Calculations on a Ga atom (bonded to 4 O; 3.63 Å from the defect) at interstitial H (charge -1; as H on metal; nearest metals Ga at 1.7 Å, Ga at 1.9 Å, Ga at 2.7 Å, Ga at 3.3 Å and Ga at 3.4 Å) in amorphous Ga-Zn oxide (Ga:Zn = 5:1) with LAK on r2SCAN geometries (remark: such values missed their lab check; a learned potential made the glass; usually not the lowest form at this charge) yield a ⁷¹Ga quadrupolar coupling constant C_Q of -8.4 MHz.

With HSE06 on r2SCAN geometries, we obtain for a Ga atom (bonded to 4 O; to 5 O without the defect; 2.60 Å from the defect) at an O vacancy with one H 3.1 Å away (charge -1; as H on metal; the missing O was bonded to 1 In, 2 Ga and 1 Zn; the metals nearest to the vacant site are Zn at 1.6 Å, In at 2.0 Å, Ga at 2.3 Å, In at 3.2 Å and Ga at 3.4 Å) in a-InGaZnO₄ at a low density of 5.24 g/cm³ (remark: such values missed their lab check; a learned potential made the glass; it may ionize in a larger cell; metals trap two of the electrons, and in HSE06 such forms are almost never as stable as charge +1; the sign means little, as η is near 1) a ⁷¹Ga quadrupolar coupling constant C_Q of -21.5 MHz.

With HSE06 on r2SCAN geometries, we obtain for a Ga atom (bonded to 4 O; 2.52 Å from the defect) at interstitial H (charge -1; as a hydroxyl; nearest metals Ga at 2.5 Å, In at 2.7 Å, Ga at 2.7 Å, In at 2.9 Å and Ga at 3.1 Å) in amorphous In-Ga-Zn oxide (In:Ga:Zn = 3:1:1) (remark: such values missed their lab check; a learned potential made the glass; it may ionize in a larger cell; metals trap two of the electrons, and in HSE06 such forms are almost never as stable as charge +1; includes a lasting rearrangement of the glass) a ⁷¹Ga quadrupolar coupling constant C_Q of -7.6 MHz.

Calculations on a Ga atom (bonded to 4 O; 2.77 Å from the defect) at an O vacancy with one H 2.0 Å away (charge -1; as H on metal; the missing O was bonded to 1 In and 2 Ga; the metals nearest to the vacant site are Ga at 1.5 Å, In at 1.6 Å, Ga at 2.3 Å, Ga at 3.3 Å and Zn at 3.6 Å) in a-InGaZnO (In:Ga:Zn = 1:4:1) with HSE06 on r2SCAN geometries (remark: such values missed their lab check; a learned potential made the glass; metals trap two of the electrons, and in HSE06 such forms are almost never as stable as charge +1) yield a ⁷¹Ga quadrupolar coupling constant C_Q of 16.8 MHz.

Calculations on a Ga atom (bonded to 5 O; 3.31 Å from the defect) at an O vacancy (charge +2; the missing O was bonded to 3 Ga; nearest metals Ga at 1.4 Å, Ga at 2.0 Å, Ga at 2.3 Å, Ga at 2.7 Å and Ga at 3.3 Å) in am-Ga₂O₃ with HSE06 on r2SCAN geometries (remark: such values missed their lab check; a learned potential made the glass) yield a ⁷¹Ga quadrupolar coupling constant C_Q of -19.1 MHz.

With r²SCAN, we obtain for a Ga atom (bonded to 5 O; 3.67 Å from the defect) at an O vacancy holding one H (charge -1; as H on metal; the missing O was bonded to 1 In and 2 Ga; nearest metals Ga at 1.7 Å, Ga at 1.9 Å, In at 2.2 Å, In at 3.2 Å and Ga at 3.5 Å) in amorphous indium-gallium oxide (1:2 In:Ga) (remark: such values missed their lab check; a learned potential made the glass; the structure isn't a minimum in HSE06; metals trap two of the electrons, and in HSE06 such forms are almost never as stable as charge +1) a ⁷¹Ga quadrupolar coupling constant C_Q of -24.2 MHz and an EFG asymmetry parameter η of 0.57.

With LAK on r2SCAN geometries, we obtain for a Ga atom (with a share of the trapped electrons; neighbours O at 1.86, 1.87 and 1.88 Å; nearest metal Ga at 2.51 Å; 1.58 Å from the defect) at an O vacancy (charge 0; the missing O was bonded to 2 Ga and 1 Zn; nearest metals Ga at 1.6 Å, Ga at 1.8 Å, Zn at 2.5 Å, Zn at 3.0 Å and Zn at 3.4 Å) in amorphous gallium-zinc oxide (1:5 Ga:Zn) (remark: such values missed their lab check; a learned potential made the glass) a ⁷¹Ga quadrupolar coupling constant C_Q of -11.9 MHz and an EFG asymmetry parameter η of 0.27.

With r²SCAN, we obtain for a Ga atom (bonded to 4 O at 1.86 to 1.89 Å) in amorphous In-Ga-Zn oxide (In:Ga:Zn = 5:1:3) (defect-free, quenched sample 6) (remark: such values missed their lab check; a learned potential made the glass) a ⁷¹Ga quadrupolar coupling constant C_Q of -8.9 MHz and an EFG asymmetry parameter η of 0.34.

With LAK on r2SCAN geometries, we obtain for a Ga atom (bonded to 4 O; 3.43 Å from the defect) at interstitial H (charge -1; as a hydroxyl; nearest metals Ga at 2.4 Å, Ga at 2.6 Å, Zn at 2.6 Å, Zn at 2.8 Å and Zn at 3.0 Å) in amorphous gallium-zinc oxide (1:2 Ga:Zn) (remark: such values missed their lab check; a learned potential made the glass; metals trap two of the electrons, and in HSE06 such forms are almost never as stable as charge +1) a ⁷¹Ga quadrupolar coupling constant C_Q of 18.8 MHz.

With r²SCAN, we obtain for a Ga atom (bonded to 4 O at 1.81 to 1.93 Å) in amorphous indium-gallium oxide (3:1 In:Ga) (pristine, quenched model 5) (remark: such values missed their lab check; a learned potential made the glass; the sign means little, as η is near 1) a ⁷¹Ga quadrupolar coupling constant C_Q of 17.5 MHz and an EFG asymmetry parameter η of 0.91.

Calculations on a Ga atom (bonded to 4 O; 2.42 Å from the defect) at an O vacancy (charge +2; the missing O was bonded to 2 Ga and 1 Zn; nearest metals Ga at 2.3 Å, Zn at 2.3 Å, Ga at 2.4 Å, Ga at 3.1 Å and Ga at 3.4 Å) in amorphous gallium-zinc oxide (2:1 Ga:Zn) with r²SCAN (remark: such values missed their lab check; a learned potential made the glass) yield a ⁷¹Ga quadrupolar coupling constant C_Q of 13.2 MHz and an EFG asymmetry parameter η of 0.44.

With HSE06 on r2SCAN geometries, we obtain for a Ga atom (bonded to 4 O at 1.81 to 1.88 Å) (the lower in coupling of 2 such) in amorphous gallium-zinc oxide (1:1 Ga:Zn) (pristine, quenched model 7) (remark: such values missed their lab check; a learned potential made the glass; the sign means little, as η is near 1) a ⁷¹Ga quadrupolar coupling constant C_Q of -10.0 MHz.

Calculations on a Ga atom (bonded to 4 O; to 5 O without the defect; 2.18 Å from the defect) at an O vacancy (charge +2; the missing O was bonded to 3 In and 1 Ga; nearest metals In at 2.1 Å, Ga at 2.2 Å, In at 2.3 Å, In at 2.6 Å and Ga at 3.4 Å) in amorphous indium-gallium oxide (1:1 In:Ga) with LAK on r2SCAN geometries (remark: such values missed their lab check; a learned potential made the glass) yield a ⁷¹Ga quadrupolar coupling constant C_Q of 19.1 MHz.

With LAK on r2SCAN geometries, we obtain for a Ga atom (bonded to 4 O; 3.73 Å from the defect) at an O vacancy holding two H (charge +2; as one H on metal and a hydroxyl; the missing O was bonded to 1 In and 2 Ga; nearest metals Ga at 1.8 Å, Ga at 1.9 Å, In at 2.5 Å, Ga at 3.2 Å and Ga at 3.6 Å) in amorphous indium-gallium oxide (1:5 In:Ga) (remark: such values missed their lab check; a learned potential made the glass) a ⁷¹Ga quadrupolar coupling constant C_Q of 25.0 MHz.

With HSE06 on r2SCAN geometries, we obtain for a Ga atom (bonded to 4 O; 3.61 Å from the defect) at an O vacancy (charge 0; the missing O was bonded to 3 In; nearest metals In at 1.5 Å, In at 2.2 Å, In at 2.6 Å, In at 3.5 Å and Zn at 3.5 Å) in amorphous In-Ga-Zn oxide (In:Ga:Zn = 5:1:6) (remark: such values missed their lab check; a learned potential made the glass; includes a lasting rearrangement of the glass) a ⁷¹Ga quadrupolar coupling constant C_Q of 27.0 MHz.

With r²SCAN, we obtain for a Ga atom (bonded to 4 O at 1.84 to 1.90 Å) in amorphous In-Ga-Zn oxide (In:Ga:Zn = 2:3:1) (defect-free, quenched sample 5) (remark: such values missed their lab check; a learned potential made the glass) a ⁷¹Ga quadrupolar coupling constant C_Q of -15.1 MHz and an EFG asymmetry parameter η of 0.85.

Calculations on a Ga atom (bonded to 4 O at 1.84 to 1.91 Å) in a-InGaZnO (In:Ga:Zn = 2:1:3) (pristine, quenched model 6) with r²SCAN (remark: such values missed their lab check; a learned potential made the glass) yield a ⁷¹Ga quadrupolar coupling constant C_Q of -21.3 MHz and an EFG asymmetry parameter η of 0.88.

With HSE06 on r2SCAN geometries, we obtain for a Ga atom (bonded to 4 O; 3.24 Å from the defect) at interstitial H (charge +1; as a hydroxyl; nearest metals In at 2.3 Å, In at 2.6 Å, In at 2.7 Å, In at 2.7 Å and Ga at 3.0 Å) in amorphous indium-gallium oxide (2:1 In:Ga) (remark: such values missed their lab check; a learned potential made the glass; the sign means little, as η is near 1) a ⁷¹Ga quadrupolar coupling constant C_Q of 15.5 MHz.

Calculations on a Ga atom (bonded to 4 O at 1.84 to 1.89 Å) in a-InGaZnO (In:Ga:Zn = 3:2:1) (pristine, quenched model 5) with HSE06 on r2SCAN geometries (remark: such values missed their lab check; a learned potential made the glass) yield a ⁷¹Ga quadrupolar coupling constant C_Q of 7.7 MHz.

With r²SCAN, we obtain for a Ga atom (bonded to 4 O; 3.16 Å from the defect) at interstitial H (charge -1; as H on metal; nearest metals In at 1.8 Å, Ga at 1.9 Å, Ga at 2.7 Å, Ga at 3.2 Å and In at 3.2 Å) in amorphous In-Ga-Zn oxide (In:Ga:Zn = 2:1:1) (remark: such values missed their lab check; a learned potential made the glass; the structure isn't a minimum in HSE06; usually not the lowest form at this charge; includes a lasting rearrangement of the glass; the sign means little, as η is near 1) a ⁷¹Ga quadrupolar coupling constant C_Q of -15.0 MHz and an EFG asymmetry parameter η of 0.97.

Calculations on a Ga atom (bonded to 4 O; 3.54 Å from the defect) at interstitial H (charge -1; as H on metal; nearest metals In at 1.8 Å, In at 2.2 Å, Ga at 2.7 Å, Zn at 2.8 Å and Ga at 2.9 Å) in a-InGaZnO (In:Ga:Zn = 2:1:2) with LAK on r2SCAN geometries (remark: such values missed their lab check; a learned potential made the glass; usually not the lowest form at this charge) yield a ⁷¹Ga quadrupolar coupling constant C_Q of -8.2 MHz.

Calculations on a Ga atom (bonded to 4 O; 2.56 Å from the defect) at interstitial H (charge +1; as a hydroxyl; nearest metals Zn at 2.3 Å, Ga at 2.6 Å, Ga at 2.7 Å, In at 2.9 Å and Zn at 2.9 Å) in a-InGaZnO (In:Ga:Zn = 1:1:4) with HSE06 on r2SCAN geometries (remark: such values missed their lab check; a learned potential made the glass) yield a ⁷¹Ga quadrupolar coupling constant C_Q of -8.3 MHz.

With r²SCAN, we obtain for a Ga atom (bonded to 5 O; 3.86 Å from the defect) at interstitial H (charge -1; as H on metal; nearest metals Zn at 1.6 Å, In at 2.4 Å, Ga at 2.9 Å, In at 3.0 Å and In at 3.0 Å) in a-InGaZnO (In:Ga:Zn = 4:1:1) (remark: such values missed their lab check; a learned potential made the glass; usually not the lowest form at this charge) a ⁷¹Ga quadrupolar coupling constant C_Q of 16.2 MHz and an EFG asymmetry parameter η of 0.10.